We ran HSE06 on a neutral N monovacancy (V_N) in hexagonal Hf3N (No. 182) (24-atom supercell) and found that its mean density of states in a window of roughly ±0.4 eV centred on E_F is 0.375 states/eV per atom.

We ran r2SCAN-L on tetragonal MoSi (No. 129) and found that its mean density of states in a window of roughly ±0.4 eV centred on E_F is 0.366 states/eV per atom.

When a Nb substitutional on Ta (Nb_Ta) (next to 4 Ge and 1 Si) in tetragonal Ta2V2GeSi (No. 99) (substituted fraction x = 1/8) is calculated with rev-vdW-DF2, the mean density of states in a window of roughly ±0.4 eV centred on E_F is 0.567 states/eV per atom.

We ran PBEsol on a Li substitutional on Ag (Li_Ag) in tetragonal AuAgIn4 (No. 123) (substituted fraction x = 1/4) and found that its mean density of states in a window of roughly ±0.4 eV centred on E_F is 0.341 states/eV per atom.